Calculated properties

Substitutional lead on the aluminum site (Pb_Al) in InAl₃As₄ [P4̄3m, no. 215] (alloy with ordered site occupancies) was studied in DD-RSH-CAM, where its nearest-neighbour Pb–As distance, charge state +1 equals 2.67 Å, its off-center distance of the Pb dopant, charge state +1 equals 0.00 Å, its nearest-neighbour Pb–As distance, charge state -1 equals 2.82 Å and its off-center distance of the Pb dopant, charge state -1 equals 0.18 Å.